DFT results

formula; symmetry; case; theory; remark; result
Si dangling bond (backed by two Si and one O) with added H near the interface of HfO2/SiO2 on Si(001) (model 2); -; in the silicon layer, 0.6 Å away from interface 4 with SiO2, bottom (001) face; r²SCAN; "one site in one model; a lower structure may be missing; the same calculation in HSE06 missed its lab check"; passivation energy relative to H2 molecules (negative if exothermic) with the Fermi level at Si midgap -1.33 eV
the aqueous cleavage of the Ga-P bond of Ga(OH)2(H2O)-PH2 (a cluster model of GaP) by water; -; 6 further explicit waters, in pure water, hydrolysis; ωB97M-V/SMD//B3LYP-D4; "this method missed its lab check; the metal has fewer neighbors than in many solids, so may react far more easily than its film; the metal may hold too few waters; ωB97M-V's barriers on metals are below measured ones"; "gas-phase ΔE_el part of the activation Gibbs energy at 25 °C 89.6 kJ/mol; continuum solvation contribution to the Gibbs energy of activation at 25 °C -6.5 kJ/mol; ZPE part of the Gibbs barrier (25 °C) -15.7 kJ/mol; thermal enthalpy contribution to ΔG‡ at 25 °C -0.3 kJ/mol; activation entropy term −TΔS‡ at 25 °C 0.6 kJ/mol"
the aqueous oxidation of the Si-Si bond of Si(OH)3-SiH3 (a cluster model of silicon) by ClO⁻; -; 3 further explicit waters, etchant at 1 mol/L, one-step oxidation; ωB97M-V/C-PCM//B3LYP-D4; this method missed its lab check; "maximum Gibbs energy rise from the reactants or any minimum to a later transition state at 25 °C 34.5 kJ/mol; log10(k_Eyring/s⁻¹) per bond at 25 °C with 1 mol/L etchant 6.7"
fluorinated wurtzite ZnO(10-10), with 11.9 F per nm²; -; reaction Zn(SCH3)* + F* → Zn vacancy + ZnF(SCH3)(g) at a top Zn atom (originally bonded to 4 F and 1 O), 1.34 nm² cell; ωB97M-V//r2SCAN+rVV10; "not checked against measurements; the surface is metastable, as it has a lower form"; desorption energy of the volatile etch product 3.02 eV
adsorbed H2O2 on alpha-quartz SiO2(0001), 9.7 geminal SiOH/nm²; -; adsorbed as the whole molecule, 0.70 per square nanometre; r2SCAN+rVV10; this method missed its lab check; E_ads (negative for stable adsorption) -0.63 eV
rutile TiO2 with 2 Ge for Ti in 8 formula units; -; one quasi-random cell, stress-free, space group Cm, the ideal rutile cell's axes a ≤ b; PBEsol on r2SCAN+rVV10 geometries; not checked against measurements; "average a-axis dynamical effective charge of oxygen -2.88 e; mean O BEC along b -2.88 e; mean O Born charge Z* parallel to the c axis -3.36 e"
gaseous Fe(CO)3(NH3); -; name: amminetricarbonyliron; B2GP-PLYP-D3(BJ)//ωB97X-D3(BJ); "not checked against measurements; spin-contaminated"; "vertical ionisation energy (VIE) 6.83 eV; vertical electron affinity 0.12 eV; electron affinity (adiabatic) 0.34 eV; anion vertical detachment energy 0.68 eV"
the gas-phase ion-pair formation e⁻ + MoO(OH) → MoO⁺ + OH⁻ + e⁻; -; -; r2SCAN-D4//ωB97X-D3(BJ); "not checked against measurements; a ground state's spin is unsure"; thermochemical threshold at 0 K 10.94 eV
zinc-blende BP; F-43m; Cr on B's site, neutral, 3 unpaired electrons, 1e20 defects/cm³; r2SCAN + T-matrix and Boltzmann transport; "this method missed its lab check; leaves out scattering by the defect's spin or reorientation; rough, as its electronic state depends on the k-points"; "LTC at 300 K with the defect modelled solely by its mass difference ΔM 215 W/mK; LTC at 300 K with the defect modelled solely by changes in interatomic force constants 99.1 W/mK"
anion dissociation (NbCl5(NH3)⁻ → NbCl4(NH3)⁻ + Cl, gas phase); -; -; ωB97M-V//ωB97X-D3(BJ); "not checked against measurements; far from the other functionals"; dissociation energy at 0 K 3.54 eV
Al0.67Sc0.33N:La (16.7 cat%), layered hexagonal structure with the layers fixed flat; -; Al24Sc16La8N48 SQS supercell, one configuration, coherent with wurtzite (0001) at +3% biaxial strain; HSE06 on r2SCAN+rVV10 geometries; not checked against measurements; "valence band maximum relative to that of the wurtzite film, aligned at the anions 0.60 eV; conduction-band edge referenced to that of the wurtzite film, with anion-site alignment -0.47 eV"
Ti + Y system (two neutral atoms in free space); -; state: lowest found, energy reference: free atoms; scalar-relativistic MP2; not checked against measurements; "V(r = 0.8 Å) 314.2 eV; V(r = 0.9 Å) 192.4 eV; V(r = 1 Å) 122.3 eV; V(r = 1.1 Å) 77.59 eV; V(r = 1.2 Å) 49.14 eV; V(r = 1.3 Å) 30.71 eV"
Al; Fm-3m; defect pair of titanium and off-center sulfur, each replacing one aluminum atom,, 108-site supercell, pair separation 4.44 Å, lattice-site separation 4.88 Å, 2 common host neighbors, S coordinated by 5 Al; RPBE on rescaled r2SCAN geometries; "the same calculation in r2SCAN missed its lab check on indium's pairs in Cu and Ag; takes r2SCAN's k-mesh correction, which is too large for this functional; may include binding to the vacancy beside S; the interaction reaches far, so further shells and periodic images may matter"; binding energy E_b (positive values indicate an attractive interaction) 0.135 eV
Bi2Pt3Se2; I2_13; geometry optimized at the r²SCAN level; HSE06 + Boltzmann transport with a constant mean free path; not checked against measurements; "transverse orbital magnetoresistance Δρ/ρ at Bλ = 100 T nm (averaged over three axes) 1.2 %; transverse orbital magnetoresistance Δρ/ρ at Bλ = 1000 T nm (averaged over three axes) 56 %; ordinary (orbital) longitudinal magnetoresistance averaged over three axes at a field–mean-free-path product of 100 T nm 0.68 %; ordinary (orbital) longitudinal magnetoresistance averaged over three axes at a field–mean-free-path product of 1000 T nm 21 %"
Ge4Se3S; P-1; interstitial C, an ordered alloy; DD-RSH-CAM; -; "shortest C–S bond length, q = +2 1.79 Å; shortest C–S bond length, q = +1 1.77 Å; shortest C–S bond length, q = 0 1.78 Å; shortest C–S bond length, q = -2 1.75 Å"
the aqueous cleavage of the Si-Sn bond of SiF3-SnH3 (a cluster model of SiGeSn) by HF; -; 3 further explicit waters, etchant at 1 mol/L, associative path; ωB97M-V/C-PCM//B3LYP-D4; this method missed its lab check; "complexation free energy at 25 °C (reactant complex minus separated reactants) 28.1 kJ/mol; ΔG(separated reactants → TS1) for Si-F formation with 2 H transfers at 25 °C 43.5 kJ/mol; Gibbs free energy at 25 °C of adduct intermediate Int1 referenced to the infinitely separated reactants 22.6 kJ/mol; Gibbs energy at 25 °C of the second transition state, where the silicon–tin bond breaks, referenced to infinitely separated reactants 66.5 kJ/mol; Gibbs free energy of the second intermediate (bond cleaved, new group on the central atom) relative to the separated reactants at 25 °C 54.7 kJ/mol; relative free energy ΔG of the bond-cleaved intermediate Int3 bearing a new group on the centre at 25 °C (separated reactants taken as zero) 58.7 kJ/mol"